Task: estimate the r²SCAN result for HfZr2Ni in Cmcm.
Answer: Im ε_inter at ħω = 3 eV 15 and Im ε_inter at ħω = 5 eV 8.9